1. SnSi2O6 [C222]: PBEsol distance from tin to the furthest atom in its first coordination sphere 1.928 angstrom
2. ordered Cu2Sb0.5As0.5 [P4mm], +2% strain applied along the [100] axis: PBEsol c-axis lattice parameter 5.908 angstrom, ρ 8.350 g/cm³, average distance from each atom to its closest neighbor 2.501 angstrom, shortest bond length from As to its first coordination sphere 2.515 angstrom, distance from arsenic to the furthest atom in its first coordination sphere 2.757 angstrom, avg. transverse strain εT -0.576 %
3. Ga4Ag3 [I4/mmm]: PET-OMAD-S (machine-learned potential) (remark: without LO-TO splitting) maximum zone-center phonon frequency (no LO-TO splitting) 159 cm⁻¹
4. ordered Sn0.5Si0.5C [P-4m2], +1.5% (110) biaxial strain: PBEsol strain energy Es 5.217 meV/atom, avg. in-plane stress (+ = tension) 4.321 GPa
5. FeMnAs [P4/nmm]: PBE calculated bandgap 0.00 eV
6. hafnium germanate (HfGeO4) [P-4m2], at p = 8 GPa: LDA me* 0.25 m₀
7. lithium indium oxide (LiInO2) [I41/amd], -1% strain applied along the [001] axis: PET-OMAD-S (machine-learned potential) lowest optical phonon frequency at Γ (imaginary shown as negative) 132.9 cm⁻¹
8. Ta3HfC4 [Pm-3m], +2% (111) biaxial strain: PBE lowest optical phonon frequency at Γ (imaginary shown as negative) 132.1 cm⁻¹